Simulation summary

rev-vdW-DF2//r2SCAN+rVV10 run on (110) surface of germanium with every outermost atom terminated by a single hydrogen atom, etch step (*Ge)(*GeH)2Ge• + Br2(g) → (*Ge)(*GeH)2GeBr + Br(g) (the dangling bond taking Br from Br2), computational cell spanning 1.36 nm² in the surface plane (remark: r2SCAN+rVV10 missed its lab check on barriers; no saddle was found; semilocal DFT tends to lower or remove radicals' barriers; the barrier from the intact adsorbed state is unknown) finished: maximum energy increase from any state to any later state along the reaction path, counting desorption = 0.92 eV
HSE06-D3(BJ)//r2SCAN+rVV10 run on hydroxylated α-cristobalite SiO2(101) (4.9 OH/nm², single silanols), etch step (*O)SiF3 + HCl(g) + NH3(g) → *OH + NH3(g) + SiClF3(g) (HCl breaking the last Si-O back bond, with NH3 as the proton's relay; once the site has reacted with 2 HF), computational cell spanning 1.63 nm² in the surface plane (remark: r2SCAN+rVV10 missed its lab check on barriers; a better way to the gas may need less; a higher saddle may lie on the way; a proton is already shared or passed in the adsorbed state; the saddle covers only a later part of the step) finished: maximum energy increase from any state to any later state along the reaction path, counting desorption = 2.54 eV
rev-vdW-DF2//r2SCAN+rVV10 run on F-terminated β-Ga2O3(010) (11.6 F/nm²), ligand transfer F* + BCl3 → Cl* + BFCl2, which hands Cl to a top Ga atom (originally bonded to 3 F and 2 O), simulation cell with a 1.37 nm² cross-section parallel to the surface (remark: r2SCAN+rVV10 missed its lab check on barriers; a higher saddle may lie on the way; a more strongly bound state lies off this path; no saddle was found; the ligand ends on another atom; the surface is metastable, as it has a lower form) finished: highest overall barrier between any state and a later state, with the desorption step counted = 0.37 eV
RPBE//r2SCAN+rVV10 run on fluorinated wurtzite ZnO(10-10), with 11.9 F per nm², ligand transfer F* + SiI(CH3)3 → I* + SiF(CH3)3, which hands I to a top Zn atom (originally bonded to 4 F and 1 O), 1.34 nm² cell (remark: r2SCAN+rVV10 missed its lab check on barriers; a higher saddle may lie on the way; a more strongly bound state lies off this path; the surface is metastable, as it has a lower form) finished: highest overall barrier between any state and a later state, with the desorption step counted = 1.14 eV
rev-vdW-DF2 run on C outdiffusion at Ru(10-15) (stepped surface), C areal density 1.0 nm⁻², from the energetically preferred site 2.15–4.3 Å below the surface to that in the top 2.15 Å (remark: this method missed its lab check) finished: overall energy barrier without zero-point correction = 1.59 eV, ZPE(TS) − ZPE(IS) = -0.01 eV, frequency factor at 300 °C = 7.6e+12 s⁻¹
HSE06-D3(BJ)//r2SCAN+rVV10 run on hydroxylated monoclinic-phase HfO2(-111) slab with 2.3 on-top OH, 2.3 bridging OH and 2.3 H2O per nm², reaction O-H* + Ti(OiPr)4 → O-Ti(OiPr)3* + iPrOH (first ligand exchange), cell cross-section 1.31 nm² parallel to the surface (remark: r2SCAN+rVV10 missed its lab check on barriers; a higher saddle may lie on the way; includes a rearrangement after desorption) finished: energetic span δE, max(Ej − Ei) with state j after state i, desorption included = 0.72 eV
rev-vdW-DF2//r2SCAN+rVV10 run on α-AlF3(11-20), ligand transfer F* + HI → I* + HF, which hands I to a top Al atom (originally bonded to 5 F), 1.39 nm² cell (remark: r2SCAN+rVV10 missed its lab check on barriers; a more strongly bound state lies off this path) finished: highest overall barrier between any state and a later state, with the desorption step counted = 0.91 eV
rev-vdW-DF2//r2SCAN+rVV10 run on amorphous InGaZnO4 with an unpassivated surface, etch step *In + *OH + HF(g) → *In-F + H2O(g) (HF turning OH into H2O, with its F going to In; once the site has reacted with 1 HF), simulation cell with a 1.16 nm² cross-section parallel to the surface (remark: not checked against measurements; a higher saddle may lie on the way; one patch of a glass that a learned potential made) finished: highest overall barrier between any state and a later state, with the desorption step counted = 0.39 eV
r2SCAN+rVV10 run on ZnF2(110), ligand transfer F* + BBr3 → Br* + BFBr2, which hands Br to a top Zn atom (originally bonded to 5 F), 1.65 nm² cell (remark: this method missed its lab check on barriers; a higher saddle may lie on the way; a lower path may exist; a more strongly bound state lies off this path; the product has a lower form) finished: highest overall barrier between any state and a later state, with the desorption step counted = 0.96 eV
rev-vdW-DF2//r2SCAN+rVV10 run on LiF(100), ligand transfer F* + Al(NMe2)3 → NMe2* + AlF(NMe2)2, which hands NMe2 to a top Li atom (originally bonded to 5 F), 1.18 nm² cell (remark: r2SCAN+rVV10 missed its lab check on barriers; a higher saddle may lie on the way; a lower path may exist; a surface atom is also pulled from its site; the product has a lower form; the saddle may be that of another motion) finished: highest overall barrier between any state and a later state, with the desorption step counted = 3.71 eV
RPBE//r2SCAN+rVV10 run on Ni(111) with 1.2 F per nm² on its terrace, etch step *Ni + *F → NiF(g) (the Ni is an adatom, and takes F from the terrace), 0.83 nm² cell (remark: not checked against measurements; a higher saddle may lie on the way; the open-shell product is less sure) finished: highest overall barrier between any state and a later state, with the desorption step counted = 2.43 eV